{"compound": "amorphous oxide of Ga and Zn in the atomic ratio 2:1", "system": "Zn atom (neighbours O at 1.98, 2.00 and 2.01 Å; H at 1.63 Å; nearest metal Ga at 2.77 Å; 1.63 Å from the defect) at interstitial H (charge -1; as H on metal; nearest metals Zn at 1.6 Å, Ga at 1.8 Å, Ga at 2.9 Å, Zn at 3.1 Å and Zn at 3.2 Å)", "method": "HSE06 on r2SCAN geometries", "remark": "such values missed their lab check; a learned potential made the glass; usually not the lowest form at this charge", "electric quadrupole interaction constant C_Q(⁶⁷Zn) [MHz]": 18.3, "EFG tensor asymmetry": 0.81}
{"compound": "uncoated RuAl(110) substrate", "system": "ordered monolayer of the alkyne C14H26 (R-C≡CH → RCC* + ½ H2, R = dodecyl)", "method": "rev-vdW-DF2", "remark": "this kind of calculation missed its lab check; r2SCAN+rVV10's magnetism here may be an artefact", "surface density that minimises the energy per adsorbed molecule (3.19, 3.99 and 5.32 compared) [molecules/nm²]": 3.99}
{"compound": "reaction Rh(C2H4)2(acac)* → Rh(C2H4)2* + acac* on Rh(211) precovered with 7.9 NH per nm²", "system": "1.78 nm² cell, acac: acetylacetonate", "method": "RPBE//rev-vdW-DF2", "ETS relative to the gas-phase reactant [eV]": 2.51}
{"compound": "hydroxylated (101) face of α-cristobalite SiO₂ with 4.9 OH nm⁻² present as single silanols", "system": "band of the O-H stretch of OH bonded to Si (one mode per cell) at the reacting site after the step Hf-O-H* + TiCl4 → Hf-O-TiCl3* + HCl (earlier: HfCl4 binds at O-H and loses Cl as HCl, then H2O replaces the grafted group's Cl with OH, releasing HCl (three times)), 1.6 nm² surface cell", "method": "r2SCAN+rVV10", "remark": "such values missed their lab check in r2SCAN+rVV10; the product may have lower forms", "harmonic vibrational frequency [cm^-1]": 3817, "anharmonicity-corrected wavenumber (Morse model) [cm^-1]": 3630, "ν̃_harm with H replaced by ²H [cm^-1]": 2780}
{"compound": "dimolybdenum carbide", "space_group": "Pbcn", "system": "Pd-on-C substitution, chemical-potential range limited by precipitation of the pure elements or by vacancies forming spontaneously, without other compounds as competing phases", "method": "PBEsol on r2SCAN geometries", "remark": "not checked against measurements", "solution energy of Pd under Mo-rich conditions, relative to bulk Pd [eV]": 5.07, "solution energy of Pd under C-rich conditions, relative to bulk Pd [eV]": 5.68}
{"compound": "V_O near the HfSiO₄/Si(001) interface", "system": "0.4 Å into the amorphous HfSiO4 from interface 1, the upper (001) face of Si against HfSiO4, total charge 0, reaction: the O vacancy + H2 → 2 H on its cations", "method": "DFT (r2SCAN)", "remark": "one path at one site in one model; not checked against measurements", "forward reaction barrier [eV]": 0.77, "reverse energy barrier [eV]": 0.98, "energy change of the reaction (products minus reactants) [eV]": -0.21}
{"compound": "amorphous oxide of Ga and Zn in the atomic ratio 1:2", "system": "Ga atom (bonded to 4 O; 3.39 Å from the defect) at an O vacancy (charge 0; the missing O was bonded to 1 Ga and 3 Zn; nearest metals Ga at 1.4 Å, Zn at 2.0 Å, Zn at 2.4 Å, Zn at 2.5 Å and Ga at 3.4 Å)", "method": "HSE06 on r2SCAN geometries", "remark": "such values missed their lab check; a learned potential made the glass; includes a lasting rearrangement of the glass", "C_Q (e²qQ/h) of ⁷¹Ga [MHz]": 8.2}
{"compound": "reaction HCHO* → CH₂* + O* on Ru(0001) precovered with 1.3 hfac per nm²", "system": "1.59 nm² cell, hfac: hexafluoroacetylacetonate", "method": "harmonic transition-state theory on RPBE//rev-vdW-DF2", "remark": "any barrier to entering the layer is left out", "base-10 logarithm of the reaction probability per incident gas molecule at 300 °C, if not blocked by the layer": -7.2}